1. the first intermediate in the aqueous cleavage of the Ta-O bond of TaO(OH)2-OTaO(OH)2 (a cluster model of Ta2O5) by HF2⁻, 2 further explicit waters, etchant at 1 mol/L, a path on which the metal first binds the new group; at this point: with the bond whole and a new group other than water on the metal: B3LYP-D4/C-PCM Ta-O distance (bond to the leaving group) 1.911 Å, Ta-F distance (new bond) 1.974 Å, angle between the new bond and the bond to the leaving group 94 degrees
2. fourth transition state in the aqueous cleavage of the Ta-O bond of TaO(OH)2-OTaO(OH)2 (a cluster model of Ta2O5) by H2O2 (keeping its O-O bond), 3 further explicit waters, etchant at 1 mol/L, a path on which the metal first binds the new group; at this point: Ta-O breaks and H transfer: B3LYP-D4/C-PCM Ta-O distance (bond to the leaving group) 3.072 Å, magnitude of the imaginary frequency 88 cm-1
3. the gas-phase ligand exchange TaH(CH3O)4 + SiH4 → TaH2(CH3O)3 + SiH3OCH3: ωB97X-D3(BJ) Ta-O distance (reacting bond in the first reactant) 1.91 Å, Ta-O Mayer bond order (reacting bond in the first reactant) 1.06, Hirshfeld charge on the Ta in the first reactant 0.78 e, Si-H distance (reacting bond in the second reactant) 1.48 Å, Si-H Mayer bond order (reacting bond in the second reactant) 0.96, Hirshfeld charge on the Si in the second reactant 0.29 e
4. protolytic elimination of HCl from Ta(CH3)3Cl2 + CH3CH2OH to form Ta(CH3CH2O)(CH3)3Cl in the gas phase: ωB97X-D3(BJ) Ta-O distance (new bond in the first product) 1.85 Å, Ta-O Mayer bond order (new bond in the first product) 1.21, Hirshfeld charge on the Ta in the first product 0.71 e, H-Cl distance (new bond in the second product) 1.28 Å, H-Cl Mayer bond order (new bond in the second product) 0.99